Simulation summary

With r²SCAN, we obtain for orthorhombic PuPt(010) surface in Cmcm (Pu-terminated, with Pt beneath) an outward relaxation of surface Pu atoms relative to the slab center of -0.01 angstrom.